Simulation summary

When Ni6PdPt2 [#136] is calculated with DFT-r2SCAN, the magnetic moment is 0.7 μB/atom.

We ran r²SCAN+U on Sr4CuZnW2O12 [P4/m] and found that its magnetic moment is 0.0 μB/atom.

When Mn3Co4Sb [I4/mmm] is calculated with DFT-r2SCAN, the magnetic moment is 1.8 μB/atom.

We ran r²SCAN+rVV10 on K3CeU2Se6 [#12] and found that its magnetic moment is 0.6 μB/atom.